Calculated properties

Si(100)-(2×1)-H phase with all dimers doubly occupied as H–Si–Si–H, band of the twist of CH2 bonded to C and N (3 modes per cell) at the reacting site after the step Si-H* + Hf(NEtMe)4 → Si-Hf(NEtMe)3* + HNEtMe, A<sub>cell</sub> = 1.2 nm² | DFT-PBEsol (remark: not checked against measurements; the product may have lower forms) | per-cell infrared absorption intensity for light polarized normal to the surface 1.7 km/mol
β-Si<sub>3</sub>N<sub>4</sub>(0001) (NH<sub>2</sub>: 6.0 nm⁻², NH: 6.0 nm⁻²), band of the scissor of NH2 bonded to Si (3 modes per cell) at the reacting site after the step N-H* + Hf(MeCp)2Me(OMe) → N-Hf(MeCp)2(OMe)* + CH4, A<sub>cell</sub> = 1.5 nm² | r2SCAN+rVV10 (remark: not checked against measurements; the product may have lower forms) | per-cell infrared absorption intensity for light polarized normal to the surface 71 km/mol
2×1 Si<sub>0.25</sub>Ge<sub>0.75</sub>(001) with an adlayer of hydrogen everywhere but the reacting site, band of the umbrella of SiH3 bonded to Si (2 modes per cell) at the reacting site after the step Si2H6(g) → SiH3* + SiH3* (at the two atoms of one dimer (bare Si and bare Si)), A<sub>cell</sub> = 2.5 nm² | DFT-PBEsol (remark: not checked against measurements; the product may have lower forms; rough, from few k-points) | infrared intensity per cell, sum of the two in-plane polarizations 290 km/mol
low-cristobalite SiO<sub>2</sub>(101) (single-silanol coverage: 4.9 nm⁻²), band of the antisymmetric deformation of CH3 bonded to Si (2 modes per cell) at the reacting site after the step O-H* + SiMe2(NMe2)2 → O-SiMe(NMe2)2* + CH4, A<sub>cell</sub> = 1.6 nm² | DFT-PBEsol (remark: not checked against measurements; the product may have lower forms; rough, from few k-points) | infrared intensity per cell, sum of the two in-plane polarizations 2.8 km/mol